Q: What does DFT (PBEsol) give for W2TiTa (space group Pmma) (superlattice, 4/4 stacking)?
A: The reflectivity R(λ = 589 nm) is 51.35 %, the index of refraction at 589 nm is 2.830, the extinction coefficient k at 589 nm is 2.932, the index of refraction at 193 nm is 1.103 and the extinction coefficient k at 193 nm is 3.115.

Q: What does r2SCAN meta-GGA give for AlCoMn2 (space group F-43m)?
A: The reflectivity R(λ = 589 nm) is 46.10 %, the index of refraction at 193 nm is 1.594 and the extinction coefficient k at 193 nm is 1.797.

Task: estimate the DFT (PBEsol) result for Zn2InGaP2O2 (space group Pm) (1 + 1 superlattice).
Answer: reflectivity R(λ = 589 nm) 28.16 %, index of refraction at 589 nm 3.076, extinction coefficient k at 589 nm 0.716, index of refraction at 193 nm 1.643 and extinction coefficient k at 193 nm 2.030

Task: estimate the HSE06 hybrid DFT result for LiSeAsS (space group Pm) (remark: doubtful).
Answer: reflectivity R(λ = 589 nm) 56.32 % and extinction coefficient k at 589 nm 3.223